Q: What does PBEsol ΔSCF on r2SCAN+rVV10 geometries give for a Cl atom (bonded to Si of the surface) of reacted TaCl5 (split into Cl4Ta (on Si) and Cl (on Si)) on clean Si(100)-p(2×2) with buckled dimers (surface coverage 0.85 nm⁻²) (remark: not checked against measurements; other products may be lower)?
A: The ΔBE(Cl 2p3/2) relative to the site-averaged value for Cl bonded to Ta in gas-phase TaCl₅ is -2.05 eV.

Task: estimate the rev-vdW-DF2//r2SCAN+rVV10 result for H2O adsorbed on fluorinated bixbyite In2O3(111), with 10.1 F per nm² (coverage 0.56 per nm², intact) (remark: not checked against measurements; one of several forms of this termination; a bond of the surface opens).
Answer: ΔE_ads (negative means binding) -1.21 eV

Task: estimate the optB88-vdW//rev-vdW-DF2 result for NbH3Cp2 adsorbed on Si-terminated NbSi2(10-12) precovered with 4.9 I per nm² (surface cell area 2.05 nm²) (remark: the same calculation in rev-vdW-DF2 missed its lab check on clean surfaces; the surface itself rearranges).
Answer: binding energy to the surface (negative if bound) -1.28 eV and weakening of adsorption relative to the clean surface (positive if weaker) 0.26 eV

Task: estimate the rev-vdW-DF2 result for MoSi₂(112) (tetragonal, Si termination) with Mg on one top-plane Si site.
Answer: z(Mg) − z(top atoms of clean surface) 0.41 Å, Mg off-centering distance 0.46 Å, Mg–Si nearest-neighbour distance 2.75 Å, Mg–Mo nearest-neighbour distance 2.75 Å, partial charge on Mg from Bader analysis 1.31 e and Δr_max (host atoms) 0.18 Å

Task: estimate the scalar-relativistic r2SCAN result for an isolated neutral Li–Hg atom pair (energetically lowest electronic state obtained).
Answer: energy gap between the two lowest electronic configurations found at 0.125 Å 0.97 eV, energy gap between the two lowest electronic configurations found at 0.15 Å 0.81 eV, energy gap between the two lowest electronic configurations found at 0.2 Å 0.70 eV, energy gap between the two lowest electronic configurations found at 0.25 Å 0.60 eV, energy gap between the two lowest electronic configurations found at 0.3 Å 0.31 eV and energy gap between the two lowest electronic configurations found at 0.35 Å 0.07 eV

Q: What does r2SCAN give for polar o-phase (Pca21) Hf₀.₅Zr₀.₅O₂ containing uncompensated O vacancies at a site concentration of 6.25% (fully relaxed (zero stress), one Hf₁₆Zr₁₆O₆₀ SQS realization, single ferroelectric domain, Voigt axes 1 ∥ long lattice vector and 3 ∥ P counted from fluorite) (remark: not checked against measurements)?
A: The piezoelectric strain coefficient d33 is -4.9 pm/V, the piezoelectric strain coefficient d31 is -1.8 pm/V, the piezoelectric strain coefficient d32 is -1.8 pm/V, the piezoelectric strain coefficient d15 is -2.6 pm/V, the piezoelectric strain coefficient d24 is 7.4 pm/V and the d33,f (clamped film, along c) is -6.18 pm/V.

Task: estimate the ωB97M-V//ωB97X-D3(BJ) result for gaseous LaH(OMe) (name: hydrido(methoxo)lanthanum) (remark: not checked against measurements).
Answer: IP_ad 5.08 eV

Task: estimate the PBE0-D3(BJ)//ωB97X-D3(BJ) result for the gas-phase DEA reaction BHFCl + e⁻ → BHCl + F⁻ (remark: not checked against measurements).
Answer: thermochemical threshold at 0 K 3.82 eV

Task: estimate the LDA result for 4L-WS₂ with the stacking sequence AbA-CaC-AbA-BaB (site order: bottom to top, uppercase = anion) (remark: not checked against measurements).
Answer: distance between neighboring atomic planes at the interface of layers 1 and 2 from the bottom 2.939 Å, distance between neighboring atomic planes at the interface of layers 2 and 3 from the bottom 2.942 Å and distance between neighboring atomic planes at the interface of layers 3 and 4 from the bottom 2.942 Å

Task: estimate the ωB97M-V//ωB97X-D3(BJ) result for the gas-phase dissociative ionization e⁻ + SiMe(NCO) → Si(NCO) + CH3⁺ + 2 e⁻ (remark: not checked against measurements).
Answer: thermochemical threshold at 0 K 12.92 eV

Task: estimate the ωB97M-V//r2SCAN+rVV10 with a CCSD(T) cluster correction result for the reaction Si2H5* → SiH* + SiH4(g) (elimination from an adsorbed fragment; the group's SiH3 leaves with one of its own H atoms) at two bonded surface atoms (Ge-Si2H5 and Ge-H) on otherwise H-passivated Ge(110) surface (1.36 nm² surface cell) (remark: not checked against measurements).
Answer: reaction energy including product desorption 2.23 eV, ΔE_rxn (adsorbed products, before desorption) 1.97 eV and E_des of the gaseous product 0.26 eV

Task: estimate the HSE06 on r2SCAN geometries result for an In atom (bonded to 6 O at 2.10 to 2.31 Å) in amorphous In-Zn oxide (In:Zn = 1:3) (defect-free, quenched sample 2) (remark: such values missed their lab check, which had only other elements; a learned potential made the glass).
Answer: QCC C_Q for In-115 166 MHz